First-principles data

B6N4O3 (Fdd2, No. 43) by DFT-r2SCAN -> magnetic moment 0.0 μB per atom
copper tungsten selenide Cu4WSe5 (C222_1, No. 20) by r²SCAN+rVV10 -> magnetic moment 0.0 μB per atom